DFT results

| Compound | Space group | Case | Method | Remark | Result |
|---|---|---|---|---|---|
| KLi3S2 | R-3m, rhombohedral | - | LDA | doubtful: it includes the strain energy of another functional's geometry | ΔH_f -1.30 eV per atom |
| Ti2NiZn5 | I4/mmm, tetragonal | -1% (110) biaxial strain | PET-OMat-S (machine-learned potential) | - | volume 14.2 Å^3/atom |
| In5N2As3 | Imm2, orthorhombic | - | r2SCAN | - | density of states within about 0.2 eV of the Fermi energy 0.033 states/eV per atom |
| Pt2AgNiSi4 | Pm, monoclinic | -1.5% (001) biaxial strain | BLYP | - | density of states within about 0.2 eV of the Fermi energy 0.316 states/eV per atom |
| HgInTeI | P3m1 | -0.8% biaxial strain in the (0001) plane | rVV10 | - | theoretical minimum direct band gap 0.591 eV |
| Na2InBiI6 | R3, rhombohedral | +0.5% (0001) biaxial strain | HSE06 | - | theoretical band-gap energy 2.28 eV |
| LuFeSi | Pnma, orthorhombic | with the lattice vectors of ScFeSi | r2SCAN | - | density of states within about 0.4 eV of the Fermi energy 0.878 states/eV per atom |
| Ta8Co3NiAl12 | R-3m, rhombohedral | pressurized to 2.5 GPa | r2SCAN | - | volumetric change -1.296 % |
| In4MnPd5 | P4/mmm | on the lattice of Mg4MnPd5 | HSE06 | - | spin polarization near the Fermi level -11.65 %; max. atomic spin moment m_s 4.401 Bohr magnetons |
| Ag2AuCu5 | Amm2, orthorhombic | - | PET-OMat-S (machine-learned potential) | without LO-TO splitting | highest Γ-point phonon frequency 206 1/cm |
| MgAu4In2 | I4/mmm, tetragonal | - | PET-MAD-S 1.6 (machine-learned potential) | - | lowest zone-center optical phonon frequency (negative if imaginary) -97.42 1/cm |
| CoGaGe | P4/nmm | - | PBEsol | - | c13 84.93 GPa; c33 312.3 GPa; c44 76.46 GPa; max. atomic spin moment m_s 0.500 Bohr magnetons; MCA energy (positive for easy-axis anisotropy) 0.020 meV atom⁻¹; magnetocrystalline anisotropy energy density (positive for an easy axis) 0.224 MJ/m³ |
| SnSi6C2Ge5 | R3m, rhombohedral | - | PET-OMAD-S (machine-learned potential) | - | shear modulus (VRH average) 49.46 GPa; Hill Young's modulus E_H 125.3 GPa; c11 156.9 GPa; c12 55.43 GPa; c13 47.18 GPa; c33 196.3 GPa |
| Hf4RuAg3 | P4/mmm, tetragonal | - | r2SCAN-L | - | volume 19.0 Å^3/atom |
| MnPb2 | I4/mcm, tetragonal | - | PBEsol | not the ground state | density of states within about 0.4 eV of the Fermi energy 0.770 states/eV per atom; spin polarization near the Fermi level -28.77 %; max. atomic spin moment m_s 3.224 Bohr magnetons; orbital part of the moment on the most strongly magnetic element 0.073 Bohr magnetons; shear modulus (VRH average) 26.44 GPa; Hill Young's modulus E_H 66.41 GPa |
| MnTiF6 (manganese(II) hexafluorotitanate) | P-1, triclinic | -1% (010) biaxial strain | r2SCAN | - | magnetic moment per atom 0.00 μ_B/atom |